First-principles data

With r²SCAN+SOC, we obtain for BaAl2AgSi (I4mm, #107) a volume of 22.2 Å³/atom.